Simulation summary

crystal  case  functional  remark  E_seg vs. substitutional solute in bulk Mo (E_seg < 0: segregation favored) [eV]
In solute at the Σ5(310)[001] STGB in bcc Mo  substituting on the most open Mo site, one solute atom per 0.78 nm²  r²SCAN  this method missed its lab check  -0.61